formula	space group	method	crystal density [g/cc]	energy relative to competing phases [meV per atom]	crystal binding energy relative to isolated atoms [eV atom⁻¹]	DOS at EF [per eV per atom]
LaAgSb₂O₅	P1̄	r2SCAN+rVV10	6.66	88	4.98	0.04